Simulation summary

The La_Zr–Nb_Zr pair in m-ZrO2 (charge +1, spin 1/2, about C1 symmetry, nucleus: Zr with 7 O at 2.03 to 2.32 Å, 2.23 Å from the atom with the most spin) was studied in PBEsol on HSE06 geometries (remark: a lower, rearranged state exists; the isotropic part is numerically unsure by about 3 MHz; the isotropic part lacks core polarization), where its isotropic ⁹¹Zr HFCC equals -2.07 MHz.